At the vdW-DF3-opt2 level, tetragonal BaScSnF [P4/nmm] shows a Voigt–Reuss–Hill shear modulus of 20.82 GPa, a VRH-averaged elastic modulus E of 53.30 GPa, an elastic stiffness constant C11 of 76.62 GPa, an elastic stiffness constant C12 of 27.30 GPa and an elastic stiffness constant C13 of 31.48 GPa.